Calculated properties

1. ordered Cd0.5Hg0.5Se (010) surface (space group Cm), slab thickness = 10.8 Å: HSE06 average distance from each atom to its closest neighbor 2.619 Å, z_max − z_min of the slab's atomic positions 9.108 Å, shortest interatomic distance 2.583 Å
2. Mo1 Se3 Sn1 Te1 (space group Pm), two-dimensional crystal, 2 ML: r2SCAN+rVV10 average distance from each atom to its closest neighbor 2.605 Å, geometric thickness (center to center of the outermost atoms) 9.954 Å, average interlayer spacing 6.386 Å
3. Ir3Si2 (space group P-3m1), (11-20) surface, 7.9 Å film: r2SCAN average distance from each atom to its closest neighbor 2.373 Å, z_max − z_min of the slab's atomic positions 6.053 Å, shortest interatomic distance 2.352 Å
4. Au5 Ga2 Zn2, film, in (001) orientation,, film thickness ~10 Å, plane indexed on the ordered lattice, Pt replacing the outermost Au atoms: PBEsol average distance from each atom to its closest neighbor 2.544 Å, geometric thickness (center to center of the outermost atoms) 8.602 Å, nearest-neighbour distance from a substitution site to the rest of the slab 2.438 Å
5. Mo11 Ti1 (010) surface (space group Cmmm), slab thickness = 19.9 Å: r2SCAN average distance from each atom to its closest neighbor 2.686 Å, z_max − z_min of the slab's atomic positions 17.71 Å, shortest interatomic distance 2.616 Å
6. C2 Si1 Ti1 (010) surface (space group Pmc21), slab thickness = 11.9 Å: HSE06 average distance from each atom to its closest neighbor 1.908 Å, z_max − z_min of the slab's atomic positions 9.647 Å, shortest interatomic distance 1.870 Å
7. Ba2SiO2S2 (space group P21/m), (010) surface, 6.1 Å film: HSE06 average distance from each atom to its closest neighbor 2.017 Å, z_max − z_min of the slab's atomic positions 3.831 Å, shortest interatomic distance 1.609 Å
8. Cu3Au-type MnPt3 (311) surface, slab thickness = 5.8 Å: PBEsol average distance from each atom to its closest neighbor 2.627 Å, z_max − z_min of the slab's atomic positions 4.491 Å, shortest interatomic distance 2.564 Å
9. Ag2 La6 Zn1 (10-10) surface (space group P-3m1), slab thickness = 14.1 Å: r2SCAN average distance from each atom to its closest neighbor 3.167 Å, z_max − z_min of the slab's atomic positions 13.67 Å, shortest interatomic distance 3.053 Å
10. Ga3 Ru1 Sr2 (10-10) surface (space group P63/mmc), slab thickness = 14.9 Å: r2SCAN average distance from each atom to its closest neighbor 2.788 Å, z_max − z_min of the slab's atomic positions 13.55 Å, shortest interatomic distance 2.528 Å
11. Fe2 Ni5 (11-20) surface (space group R-3m), slab thickness = 6.1 Å: PBEsol average distance from each atom to its closest neighbor 2.379 Å, z_max − z_min of the slab's atomic positions 4.924 Å, shortest interatomic distance 2.348 Å
12. α-thorium chloride (100) surface, slab thickness = 9.7 Å: HSE06 average distance from each atom to its closest neighbor 2.708 Å, z_max − z_min of the slab's atomic positions 10.58 Å, shortest interatomic distance 2.540 Å
13. ordered In0.25Ga0.75Se0.75S0.25 (space group Pm), two-dimensional crystal, 1-layer: r2SCAN+D3(BJ) average distance from each atom to its closest neighbor 2.432 Å, geometric thickness (center to center of the outermost atoms) 5.082 Å, lattice parameter a 3.767 Å, lattice parameter b 6.535 Å
14. Ag3Te2 (space group P-421m), (001) surface, 20.5 Å film: r2SCAN average distance from each atom to its closest neighbor 2.816 Å, z_max − z_min of the slab's atomic positions 18.57 Å, shortest interatomic distance 2.746 Å
15. boron monoselenide (space group R-3m), two-dimensional crystal, 2 ML: r2SCAN+D3(BJ) average distance from each atom to its closest neighbor 1.886 Å, geometric thickness (center to center of the outermost atoms) 10.62 Å, average interlayer spacing 7.102 Å
16. YHf4Co5 (space group P4/mmm), (110) surface, 8.9 Å film: r2SCAN average distance from each atom to its closest neighbor 2.626 Å, z_max − z_min of the slab's atomic positions 7.442 Å, shortest interatomic distance 2.527 Å
17. ordered Cd0.8Hg0.2Te (100) surface (space group I-4m2), slab thickness = 9.2 Å: HSE06 average distance from each atom to its closest neighbor 2.786 Å, z_max − z_min of the slab's atomic positions 7.450 Å, shortest interatomic distance 2.775 Å
18. Sr4 Zn1 (101) surface (space group I4/m), slab thickness = 7.5 Å: r2SCAN average distance from each atom to its closest neighbor 3.064 Å, z_max − z_min of the slab's atomic positions 6.877 Å, shortest interatomic distance 2.548 Å
19. KRuTeO6 (space group P312), (11-20) surface, 10.4 Å film: HSE06 (remark: not the ground state) average distance from each atom to its closest neighbor 1.962 Å, z_max − z_min of the slab's atomic positions 10.35 Å, shortest interatomic distance 1.663 Å
20. Ca2LaNi (space group P4mm), (110) surface, 10.0 Å film: r2SCAN average distance from each atom to its closest neighbor 2.956 Å, z_max − z_min of the slab's atomic positions 8.129 Å, shortest interatomic distance 2.593 Å
21. Co2 Fe2 Pd1, film, in (101) orientation,, film thickness ~11 Å, plane indexed on the ordered lattice, Mn replacing the outermost Co atoms: PBEsol average distance from each atom to its closest neighbor 2.421 Å, geometric thickness (center to center of the outermost atoms) 10.54 Å, nearest-neighbour distance from a substitution site to the rest of the slab 2.496 Å
22. Pd6ZnSi (space group I4/mmm), (100) surface, 10.1 Å film: r2SCAN average distance from each atom to its closest neighbor 2.552 Å, z_max − z_min of the slab's atomic positions 8.831 Å, shortest interatomic distance 2.387 Å
23. Hf1 Mo1 Ni1 Ti1 (110) surface (space group P4mm), slab thickness = 9.0 Å: r2SCAN average distance from each atom to its closest neighbor 2.561 Å, z_max − z_min of the slab's atomic positions 6.850 Å, shortest interatomic distance 2.505 Å
24. Mg3Sc4Hf (space group P4/mmm), (110) surface, 11.4 Å film: r2SCAN average distance from each atom to its closest neighbor 3.093 Å, z_max − z_min of the slab's atomic positions 9.121 Å, shortest interatomic distance 2.929 Å
25. NiCuAl2 (space group Fm-3m), (110) surface, 6.2 Å film: r2SCAN average distance from each atom to its closest neighbor 2.478 Å, z_max − z_min of the slab's atomic positions 4.218 Å, shortest interatomic distance 2.428 Å
26. Fe5Rh, (100) film, about 13 Å thick, with Os for the outermost Fe: PBEsol average distance from each atom to its closest neighbor 2.446 Å, geometric thickness (center to center of the outermost atoms) 11.81 Å, nearest-neighbour distance from a substitution site to the rest of the slab 2.472 Å
27. Pt1 Rh1, film, in (10-11) orientation,, approximately 9 Å thick, {533} in cubic notation, with cobalt replacing the outermost platinum: PBEsol average distance from each atom to its closest neighbor 2.600 Å, geometric thickness (center to center of the outermost atoms) 8.224 Å, nearest-neighbour distance from a substitution site to the rest of the slab 2.485 Å
28. Co7Pt6 (space group R-3m), (10-11) surface, 4.0 Å film: r2SCAN average distance from each atom to its closest neighbor 2.431 Å, z_max − z_min of the slab's atomic positions 3.164 Å, shortest interatomic distance 2.307 Å
29. Br5 In1 Tl4 (100) surface (space group I4/m), slab thickness = 5.2 Å: HSE06 average distance from each atom to its closest neighbor 3.146 Å, z_max − z_min of the slab's atomic positions 4.342 Å, shortest interatomic distance 3.093 Å
30. C1 Mo2 N3 Nb2 (110) surface (space group P2/m), slab thickness = 12.7 Å: r2SCAN average distance from each atom to its closest neighbor 2.136 Å, z_max − z_min of the slab's atomic positions 11.63 Å, shortest interatomic distance 2.047 Å
31. U2Fe2Sn (space group P4/mbm), (100) surface, 10.8 Å film: PBEsol average distance from each atom to its closest neighbor 2.526 Å, z_max − z_min of the slab's atomic positions 8.981 Å, shortest interatomic distance 2.470 Å
32. S1 Sc2 Si1 (11-20) surface (space group R-3m), slab thickness = 7.4 Å: r2SCAN average distance from each atom to its closest neighbor 2.569 Å, z_max − z_min of the slab's atomic positions 6.029 Å, shortest interatomic distance 2.544 Å